compound & symmetry & system & method & remark & result \\
\hline
methylated amorphous SiO2 (a model of SiOCH), with 2.8 Si-CH3 and 1.4 OH per nm² & - & reaction O-H* + SiMe2(tBu)(NMe2) → O-SiMe2(tBu)* + HNMe2 (SiMe2(tBu)(NMe2) = (tert-butyl)(dimethylamino)dimethylsilane), 1.45 nm² cell, gas at 10 Pa & transition-state theory on optB88-vdW//r2SCAN+rVV10 & r2SCAN+rVV10 missed its lab check on sticking probabilities; one patch of a glass that a learned potential made; the slab may have a lower form & log10 of the net rate per site in s⁻¹, ignoring competing reactions (150 °C) 0.8; log10 of the net rate per site in s⁻¹, ignoring competing reactions (250 °C) -0.1; log10 of the net rate per site in s⁻¹, ignoring competing reactions (350 °C) -0.6; log10 of the net rate per site in s⁻¹, ignoring competing reactions (450 °C) -1.0 \\
HfZrO4 & P21 & Y on Hf's site, an ordered alloy, with the pure elements as reservoirs & r2SCAN with HSE06 band edges & not checked against measurements & formation energy with Fermi level in mid gap 0.66 eV; most stable charge with Fermi level in mid gap -1 e \\
Rh & Fm$\bar{3}$m, No. 225 & He interstitial at the (111) coherent twin boundary & RPBE on r2SCAN geometries & not checked against measurements & segregation energy (on the lowest site in the fault, negative if bound) -0.137 eV \\
peroxo species hosting self-trapped holes (charge state +2) in amorphous InGaZnO$_4$ from a 3 K/ps quench & - & localized within a few Å of an O site at the valence band maximum, originally coordinated by one Ga (1.80 Å) and two Zn (1.91, 1.98 Å) & HSE06 (relaxed in HSE06) & a learned potential made the glass; not checked against measurements, and a related check on crystals missed; one site in one model & effective correlation energy U -0.28 eV \\
an intermediate of the gas-phase ligand exchange BCl3 + AlH(CH3)2 → BHCl2 + Al(CH3)2Cl & - & singlet, with both the old and the new bonds & ωB97X-D3(BJ) & - & entropy at 298 K and 1 bar relative to the separated reactants -164.6 J/(mol K); B-Al distance (additional bond between the two reactants) 2.50 Å; B-Al Mayer bond order (additional bond between the two reactants) 0.14; total Hirshfeld charge on the first reactant's atoms -0.17 e \\
S at the Σ11 (113)[1$\bar{1}$0] symmetric tilt grain boundary in bcc Mo & - & one solute per 0.99 nm² of boundary area & r2SCAN & not checked against measurements & free-surface segregation energy from a substitutional site in bulk Mo (negative if bound) (solute at its most stable site on either fracture surface) -4.83 eV \\
individual Ru adatom on Ti(0001) at +3% (tensile) in-plane biaxial strain & - & - & r2SCAN+rVV10 & this method missed its lab check on metal adatoms & adsorption energy from the free atom (negative if bound) -6.388 eV \\
CCHCHCC(C)O_ads on iridium (111) & - & - & RPBE//rev-vdW-DF2 & the same calculation in rev-vdW-DF2 missed its lab check & formation energy (against CH4(g), H2O(g) and H2(g)) 8.98 eV \\
gaseous W(CO)3⁺ & - & cation of: tricarbonyltungsten & ωB97M-V//ωB97X-D3(BJ) & - & ground-state spin multiplicity 2 \\
Si vacancy (V_Si) near the interface of a coherent Si$_{0.75}$Ge$_{0.25}$ film on Si(001) & - & 3.4 Å from interface 1 into the Si, bonded to 4 Si atoms & HSE06 & one site in one model; a nearby site is lower; a lower state of another sort isn't counted; this method missed its lab check & transition level above valence band of Si0.75Ge0.25 (0/-1) 0.47 eV; transition level below conduction band of Si0.75Ge0.25 (0/-1) 0.45 eV; transition level above valence band of Si (0/-1) 0.73 eV; transition level below conduction band of Si (0/-1) 0.40 eV \\
Ge (Fd-3m) with As on 1.56% of the Ge sites (6.8×10²⁰ cm⁻³) & - & periodic array of neutral dopants, at the undoped r2SCAN lattice, no spin-orbit coupling, conduction band edge taken at L & TASK on r2SCAN geometries & the same calculation in HSE06 missed its lab check; the sampled k-points may miss some valleys & rise of the absorption edge (undoped host with as many electrons in jellium) 0.530 eV; optical effective mass (undoped host with as many electrons in jellium) 0.166 m_e; unscreened plasma energy (undoped host with as many electrons in jellium) 2.38 eV \\
w-AlN:Sb with Sb at 8.33% of cation sites & - & cell and ions relaxed to zero stress, single Al$_{44}$Sb$_4$N$_{48}$ SQS cell & r2SCAN & the same calculation in r2SCAN+rVV10 missed its lab check & optical permittivity perpendicular to c 4.97; optical permittivity along c 5.12 \\
a-Al$_2$O$_3$ with a surface OH coverage of 7.2 per nm² & - & reaction O-H* + Ru(C6H6)(chd) → O-Ru(C6H6)(chd·H)* (Ru(C6H6)(chd) = (benzene)(1,3-cyclohexadiene)ruthenium), surface cell area 1.11 nm² & rev-vdW-DF2//r2SCAN+rVV10 & r2SCAN+rVV10 missed its lab check on barriers; a lower path may exist; one patch of a glass that a learned potential made; other bonds change too; the slab has a lower form & transition-state energy (relative to the separated reactants) 0.08 eV \\
amorphous indium gallium zinc oxide with an atomic ratio of In:Ga:Zn = 3:1:1 & - & Zn atom (bonded to 3 O at 1.90 to 1.95 Å), sample 1, generated by quenching, no defect introduced & LAK on r2SCAN geometries & such values missed their lab check; a learned potential made the glass & quadrupole coupling C_Q of ⁶⁷Zn 46.1 MHz \\
antipolar orthorhombic (Pbca) ZrO$_2$ doped with 6.25 cat.% Y, charge-compensated by oxygen vacancies on 1.56% of the O sites & - & +1% biaxial strain relative to the polar phase's (001) plane, lowest-energy orientation for this phase, one Zr$_{30}$Y$_2$O$_{63}$ SQS cell & HSE06 on r2SCAN+rVV10 geometries & not checked against measurements & highest filled level relative to the polar Pca21 film's (aligned at the anions) -0.11 eV; lowest empty level relative to the polar Pca21 film's (aligned at the anions) 0.02 eV \\
reaction 1/3 Rh(s) + CH3CH2I(g) → 1/3 RhI3(s) + 3/4 C(s) + 5/4 CH4(g) & - & - & r2SCAN+rVV10//rev-vdW-DF2 & not checked against measurements & electronic reaction energy -1.34 eV; reaction free energy with each gas at 1 bar (200 °C) -1.34 eV; reaction free energy with each gas at 1 bar (300 °C) -1.33 eV; reaction free energy with each gas at 1 bar (400 °C) -1.33 eV \\
OH-terminated amorphous Ta$_2$O$_5$ (4.7 OH/nm²) & - & reaction O-H* + Zr(NMe2)4 → O-Zr(NMe2)3* + HNMe2 (first ligand exchange), 1.27 nm² supercell & HSE06-D3(BJ)//r2SCAN+rVV10 & not checked against measurements; one patch of a glass that a learned potential made & adsorption energy before reaction (negative if bound) -1.71 eV; reaction energy (from the separated reactants to the adsorbed products, before desorption) -2.19 eV \\
gas-phase dissociative ionization e⁻ + Ni(acac)2 → Ni(acac)⁺ + acac + 2 e⁻ & - & acac: acetylacetonato & B2GP-PLYP-D3(BJ)//ωB97X-D3(BJ) & not checked against measurements; a ground state's spin is unsure & thermochemical threshold energy at 0 K 10.96 eV \\
polar orthorhombic HfO$_2$ & Pca2$_1$, No. 29 & O interstitial, charge -1, spin 1/2, about C1 symmetry, nucleus: O with 3 Hf at 2.03 to 2.18 Å, 2.37 Å from the atom with the most spin & HSE06 & this charge is never the stable one; the electron may be partly the host's own & isotropic ¹⁷O hyperfine coupling a -3.96 MHz; axial ¹⁷O hyperfine coupling b (A∥ = a + 2b) -3.12 MHz; quadrupole coupling eQVzz/h of ¹⁷O 1.21 MHz; field-gradient asymmetry η 0.61; net spin on the atom (in its Voronoi cell) 0.016 electrons; net s spin on the atom (in its PAW sphere) 0.001 electrons \\
Pca21-phase HfO$_2$ doped with 6.25% Y and 6.25% Sc (cation-site basis) and containing 3.12% compensating O vacancies (O-site basis) & - & zero pressure, single Hf$_{28}$Y$_2$Sc$_2$O$_{62}$ SQS realization, lowest switching path found with all atoms free to move independently, 32 f.u. & LDA & not checked against measurements & switching barrier 25.8 meV per formula unit \\
AlH(CH$_2$)(CH$_3$) + NH$_3$ abstraction channel of the gas-phase AlH(CH$_3$)$_2$ + NH$_2$ reaction & - & - & PW6B95-D3(BJ)//ωB97X-D3(BJ) & - & reaction enthalpy at 298 K -35.4 kJ/mol \\
cyclo[CCH2CH2CH(O)CHCH2CH2CH] adsorbed on Ru(0001) & - & - & rev-vdW-DF2 & - & net Bader charge on the adsorbate -1.04 e; work function change on adsorption (one adsorbate per 1.02 nm²) -1.15 eV; highest harmonic wavenumber of the adsorbate 2995 cm-1 \\
4H-SiC & - & K substituting for Si, 2a site, CN = 4 (C), d$_{avg}$ = 1.88 Å & HSE06 & - & highest stable charge 1 e; lowest stable charge -3 e \\
gas-phase negative ion formation via e⁻ + VCl$_4$ → VCl$_3$ + Cl⁻ & - & - & PBE0-D3(BJ)//ωB97X-D3(BJ) & not checked against measurements & thermochemical threshold energy at 0 K -0.50 eV \\